formula	case	theory	remark	result
splitting of surface-bound HCOOH into surface-bound CHOH and O on the rhodium (111) surface already carrying 1.9 ethylcyclopentadienyl ligands per square nanometer	1.57 nm² cell	optB88-vdW//rev-vdW-DF2	the same calculation in rev-vdW-DF2 missed its lab check on clean surfaces' barriers; any barrier to entering the layer is left out	energy of the transition state relative to the gas-phase reactant 0.17 eV
the reaction Ir(EtCp)(chd)* → Ir(chd)* + (EtCp)* on Ir(211) precovered with 7.7 NH per nm²	1.82 nm² cell, chd: 1,3-cyclohexadiene	optB88-vdW//rev-vdW-DF2	the same calculation in rev-vdW-DF2 missed its lab check on clean surfaces' barriers	energy of the transition state relative to the gas-phase reactant -1.41 eV
reaction Ru(dmpd)2* → Ru(CH3C(CH)CHC(CH2)CH3)(dmpd)* + H* on Ru(0001) precovered with 1.3 dmpd per nm²	1.59 nm² cell, dmpd: 2,4-dimethylpentadienyl	r2SCAN+rVV10//rev-vdW-DF2	the same calculation in rev-vdW-DF2 missed its lab check on clean surfaces' barriers; any barrier to entering the layer is left out	energy of the transition state relative to the gas-phase reactant -1.05 eV
the reaction Al(N(CH3)2)3* → Al(N(CH3)2)2* + N(CH3)2* on Al-terminated θ-CuAl2(001) precovered with 2.2 Me-amd per nm²	1.83 nm² cell, Me-amd: N,N'-dimethylacetamidinate	r2SCAN+rVV10//rev-vdW-DF2	the same calculation in rev-vdW-DF2 missed its lab check on clean surfaces' barriers; the layer has a lower arrangement that the search missed; the layer rearranges into a higher form than its reference, and a lower one may exist; any barrier to entering the layer is left out	energy of the transition state relative to the gas-phase reactant -0.77 eV
the reaction AlH(CH3)2* → Al(CH3)2* + H* on Al-terminated γ-TiAl(110) precovered with 17.5 F per nm²	1.37 nm² cell	rev-vdW-DF2	this method missed its lab check on clean surfaces' barriers; the layer has a lower arrangement that the search missed; the barrier may be too high, as the path starts above the reactants' lowest state; the surface itself rearranges; the layer rearranges into a higher form than its reference, and a lower one may exist; the search may have missed a lower arrangement of the layer; may include a further rebuilding of the surface; any barrier to entering the layer is left out	energy of the transition state relative to the gas-phase reactant -0.12 eV
the reaction Ru(CO)4* → Ru(CO)3* + CO* on Al/Ru-terminated RuAl(110)	-	r2SCAN+rVV10//rev-vdW-DF2	the same calculation in rev-vdW-DF2 missed its lab check; the energy of spin polarization is rev-vdW-DF2's; the barrier may be far too high, as the path may not begin at the reactant's lowest pose; it probably has a faster way to split; the saddle is mainly another motion than the bond's breaking; the slab's lower magnetic state isn't used; further bonds break past the saddle	energy of the transition state relative to the gas-phase reactant -5.33 eV
the reaction Ni(CH2CHCH2)(Cp)* → Ni(CH2CCH2)(Cp)* + H* on Ni-terminated δ-Ni2Si(100) (axes b < a < c) precovered with 2.9 N(CH3)2 per nm²	1.05 nm² cell	r2SCAN+rVV10//rev-vdW-DF2	the same calculation in rev-vdW-DF2 missed its lab check on clean surfaces' barriers; the layer rearranges into a higher form than its reference, and a lower one may exist	energy of the transition state relative to the gas-phase reactant -0.56 eV
elementary step Co(CH₂CHCH₂)(CO)₃* → Co(CO)₃* + CH₂CHCH₂* on CoSi(100) (Co/Si termination) precovered with 15.4 H per nm²	1.56 nm² cell	RPBE//rev-vdW-DF2	DFT didn't follow the whole path	energy of the transition state relative to the gas-phase reactant 1.79 eV; energy of the transition state less that on the clean surface, both relative to the gas 0.86 eV
reaction AlH3(N(CH3)3)* → AlH3* + N(CH3)3* on Al/Co-terminated CoAl(110) precovered with 17.6 Co per nm²	0.91 nm² cell	optB88-vdW//rev-vdW-DF2	the same calculation in rev-vdW-DF2 missed its lab check on clean surfaces' barriers; the barrier may be far too high, as the path may not begin at the reactant's lowest pose; the path may rise further; only an estimate, as no saddle converged; further bonds break past the saddle	energy of the transition state relative to the gas-phase reactant 0.41 eV
reaction PtCl2(CO)2* → PtCl2(CO)* + CO* on Si-terminated PtSi(011) (axes b < a < c) precovered with 3.8 CH3 per nm²	1.58 nm² cell	optB88-vdW//rev-vdW-DF2	the same calculation in rev-vdW-DF2 missed its lab check on clean surfaces' barriers; only an estimate, as no saddle converged; further bonds break past the saddle	energy of the transition state relative to the gas-phase reactant -1.60 eV
SiH₂I₂* → SiH₂I* + I* step on TaSi₂(101̄2) with Si termination and 6.5 I per nm² preadsorbed	1.53 nm² cell	optB88-vdW//rev-vdW-DF2	the same calculation in rev-vdW-DF2 missed its lab check on clean surfaces' barriers; the barrier may be far too high, as the path may not begin at the reactant's lowest pose; the layer rearranges into a higher form than its reference, and a lower one may exist; the search may have missed a lower arrangement of the layer; any barrier to entering the layer is left out	energy of the transition state relative to the gas-phase reactant 1.83 eV
bond scission in SiCl₄* giving SiCl₃* + Cl* on Si-terminated tetragonal MoSi₂(112) after adsorption of an additional 16.9 Si atoms nm⁻²	1.24 nm² cell	r2SCAN+rVV10//rev-vdW-DF2	the same calculation in rev-vdW-DF2 missed its lab check on clean surfaces' barriers; the layer has a lower arrangement that the search missed; the surface itself rearranges; counts from the reactant's rearranged layer; DFT didn't follow the whole path	energy of the transition state relative to the gas-phase reactant -0.01 eV; energy of the transition state less that on the clean surface, both relative to the gas -0.54 eV
the reaction WCl6* → WCl5* + Cl* on Si-terminated tetragonal WSi2(112) precovered with 18.5 W per nm²	1.24 nm² cell	optB88-vdW//rev-vdW-DF2	the same calculation in rev-vdW-DF2 missed its lab check on clean surfaces' barriers; the layer is metastable; only an estimate, as no saddle converged	energy of the transition state relative to the gas-phase reactant -5.61 eV
reaction MoH2Cp2* → MoH2(cyclo[CCHCHCHCH])(Cp)* + H* on Mo(321) precovered with 10.8 NH per nm²	1.67 nm² cell	rev-vdW-DF2	this method missed its lab check on clean surfaces' barriers	energy of the transition state relative to the gas-phase reactant 0.46 eV
reaction Ni(tmeda)Cl2* → Ni(CH3N(CH2)CH2CH2N(CH3)CH3)Cl2* + H* on Ni/Si-terminated NiSi(111) precovered with 7.8 Ni per nm²	1.54 nm² cell, tmeda: tetramethylethylenediamine	RPBE//rev-vdW-DF2	may be bound too weakly, as this method favours another spin	energy of the transition state relative to the gas-phase reactant 0.29 eV
dissociation of adsorbed AlCl₃ into adsorbed AlCl₂ and Cl on CO-precovered Al/Ni-terminated NiAl(110) (8.5 CO/nm²)	0.94 nm² cell	optB88-vdW//rev-vdW-DF2	the same calculation in rev-vdW-DF2 missed its lab check on clean surfaces' barriers; the barrier may be too high, as the path starts above the reactants' lowest state; the saddle has no imaginary mode on a rigid slab; any barrier to entering the layer is left out	energy of the transition state relative to the gas-phase reactant -0.38 eV